Simulation summary

At the r2SCAN + T-matrix level, a substitutional Bi impurity at the Si site (Bi_Si) in 4H-CSi (4H, hexagonal Si site, charge state +1) (remark: not checked against measurements; the defect's scattering is probably a little low; a weak resonance can come from the cell's size) shows a phonon-scattering resonance frequency f_res of 3.5 THz.